HgMgP₄PbSn (space group #82) was studied in vdW-DF3-opt1, where its mixing energy relative to MgHgSn₂P₄ and MgHgPb₂P₄ in the I4̄ structure equals 0.316 meV atom⁻¹.